DFT results

Calculations on WC-type MoC (+2% biaxial strain in the (0001) plane) with HSE03 yield a density of states within about 0.2 eV of the Fermi energy of 0.181 states/eV per atom, an average v$_F$ of 6.030 10⁵ m/s, a ΔE vs. the undeformed cell of 21.41 meV atom⁻¹ and an avg. in-plane stress (+ = tension) of 16.01 GPa.

Calculations on LaAg3Ga (Cm) with LDA yield a density of states within about 0.2 eV of the Fermi energy of 0.463 states/eV per atom.

With LDA, we obtain for Pd$_2$WTi$_3$ (#65) a density of states within about 0.2 eV of the Fermi energy of 0.916 states/eV per atom.

Calculations on VSiSb (#129) (on the lattice of NbSiSb) with SCAN yield a density of states within about 0.2 eV of the Fermi energy of 0.258 states/eV per atom.

With HSE12s+SOC, we obtain for Cu$_5$Ag (#155) (on the lattice of RhCu5) a density of states within about 0.2 eV of the Fermi energy of 0.229 states/eV per atom.

With HSE06, we obtain for MoTa$_2$ (#123) a density of states within about 0.2 eV of the Fermi energy of 0.808 states/eV per atom.

Calculations on Nb$_3$B$_4$ (#71) (+4.5% shear strain between [010] and [001]) with LDA yield a density of states within about 0.2 eV of the Fermi energy of 0.306 states/eV per atom.

With HSE12s+SOC, we obtain for Pb3Se4 (C2/m) a density of states within about 0.2 eV of the Fermi energy of 0.417 states/eV per atom.

With rev-vdW-DF2, we obtain for Sn$_2$Ag (#58) a density of states within about 0.2 eV of the Fermi energy of 0.390 states/eV per atom.

With HSE06, we obtain for PtV$_5$ (#12) (on the lattice of Ta5Pt) a density of states within about 0.2 eV of the Fermi energy of 0.744 states/eV per atom.

With LDA, we obtain for Pd$_3$Nb$_2$ (#71) (+3% uniaxial strain along [010]) a density of states within about 0.2 eV of the Fermi energy of 0.736 states/eV per atom.

With r2SCAN+D3(BJ), we obtain for Ti$_3$S$_3$Se$_2$Te (#146) (+2.4% uniaxial strain along [0001]) a density of states within about 0.2 eV of the Fermi energy of 0.274 states/eV per atom, a ΔE vs. the undeformed cell of 1.359 meV atom⁻¹ and an applied uniaxial stress (σ > 0 for tension) of 0.789 GPa.

With SCAN, we obtain for Ni$_2$PdPtSi$_2$ (#99) a density of states within about 0.2 eV of the Fermi energy of 0.162 states/eV per atom.

With LDA, we obtain for TiW$_2$SiC$_4$ (#156) (+2% biaxial strain in the (0001) plane) a density of states within about 0.2 eV of the Fermi energy of 0.495 states/eV per atom.

Calculations on LuY2Cu (P4/mmm) (on the lattice of LaY2Cu) with PBEsol+SOC yield a density of states within about 0.2 eV of the Fermi energy of 1.551 states/eV per atom and an average v$_F$ of 2.152 10⁵ m/s.

Calculations on Cu$_2$HfY$_3$ (#123) with PBEsol yield a density of states within about 0.2 eV of the Fermi energy of 0.897 states/eV per atom, a Voigt–Reuss–Hill shear modulus of 41.10 GPa, a modulus of elasticity (Hill average) of 104.2 GPa, an elastic stiffness constant C$_{11}$ of 128.6 GPa, an elastic stiffness constant C$_{12}$ of 42.89 GPa and an elastic stiffness constant C$_{13}$ of 52.35 GPa.

Calculations on Ga$_2$In$_2$Ba (#139) (+3.6% biaxial strain in the (110) plane) with HSE06 yield a density of states within about 0.2 eV of the Fermi energy of 0.240 states/eV per atom, a ΔE vs. the undeformed cell of 17.93 meV atom⁻¹ and an avg. in-plane stress (+ = tension) of 2.876 GPa.

Calculations on Mn$_6$N (#162) (+1.6% biaxial strain in the (0001) plane) with PBEsol yield a density of states within about 0.2 eV of the Fermi energy of 1.077 states/eV per atom, a ΔE vs. the undeformed cell of 8.194 meV atom⁻¹ and an avg. in-plane stress (+ = tension) of 8.123 GPa.

With LDA, we obtain for Ta$_2$Nb$_2$CN$_3$ (#156) (on the lattice of Nb2Mo2CN3) a density of states within about 0.2 eV of the Fermi energy of 0.493 states/eV per atom.

With AM05, we obtain for FeHf$_4$ (#87) (at 6 GPa) a density of states within about 0.2 eV of the Fermi energy of 1.064 states/eV per atom, a spin polarization near E$_F$ of 2.60 % and a maximum site-projected spin moment of 0.213 μ_B.

Calculations on Mg2LiAg (Fm-3m) (on the lattice of Mg2PtAg) with PBEsol yield a density of states within about 0.2 eV of the Fermi energy of 0.323 states/eV per atom, an average v$_F$ of 10.37 10⁵ m/s, a directionally averaged bare plasma frequency of 7.725 eV and a ⟨ρλ⟩ (orientational average) of 9.079 10⁻¹⁶ Ω m².

With r2SCAN, we obtain for hexagonal Sb2Te (P-3m1) (+1.6% uniaxial strain along [1-100]) a density of states within about 0.2 eV of the Fermi energy of 0.069 states/eV per atom.

With HISS, we obtain for SnCa$_3$ (#221) a density of states within about 0.2 eV of the Fermi energy of 0.049 states/eV per atom.

With r2SCAN, we obtain for CoPSe (#31) a density of states within about 0.2 eV of the Fermi energy of 0.040 states/eV per atom.

With HSE06, we obtain for Pd$_3$LaSi (#99) a density of states within about 0.2 eV of the Fermi energy of 0.405 states/eV per atom.

With r2SCAN+SOC, we obtain for ZrTiCo2Cu2In2 (P-4m2) (-0.8% biaxial strain in the (110) plane) a density of states within about 0.2 eV of the Fermi energy of 0.880 states/eV per atom, a ΔE vs. the undeformed cell of 1.025 meV atom⁻¹ and an avg. in-plane stress (+ = tension) of -1.283 GPa.

With HSE06, we obtain for Al$_4$Ag (#166) a density of states within about 0.2 eV of the Fermi energy of 0.258 states/eV per atom.

Calculations on CuAg$_2$Ca$_3$ (#65) with HSE06 yield a density of states within about 0.2 eV of the Fermi energy of 0.644 states/eV per atom.

Calculations on Nb2WCN2 (Amm2) (+3% shear strain between [010] and [001]) with HSE06 yield a density of states within about 0.2 eV of the Fermi energy of 0.080 states/eV per atom, a ΔE vs. the undeformed cell of 6.921 meV atom⁻¹ and a shear stress component of 6.989 GPa.

Calculations on Hf$_2$Ge (#140) (+1.5% shear strain between [001] and [110]) with LDA yield a density of states within about 0.2 eV of the Fermi energy of 0.403 states/eV per atom.

Calculations on PdZn3N (Pm-3m) (on the lattice of PdCu3N) with LDA yield a density of states within about 0.2 eV of the Fermi energy of 0.320 states/eV per atom.

Calculations on trigonal Zr3SSeTe4 (P3m1, no. 156) with HSE06 yield a density of states within about 0.2 eV of the Fermi energy of 0.103 states/eV per atom.